{"formula": "Ag3Al", "sg": "No. 44", "xc": "SOGGA", "average DOS within approximately ±0.2 eV of the Fermi level [states/eV per atom]": 0.270, "Fermi velocity averaged over the Fermi surface [10⁵ m/s]": 10.29}